First-principles data

r2SCAN gives Mg4In2N (I41/amd) a lattice vibrational free energy at 50 K of 40 meV/atom, a lattice vibrational free energy at 100 K of 37 meV/atom, a lattice vibrational free energy at 200 K of 21 meV/atom, a lattice vibrational free energy at 298 K of -5 meV/atom, a lattice vibrational free energy at 600 K of -125 meV/atom and a lattice vibrational free energy at 1000 K of -342 meV/atom.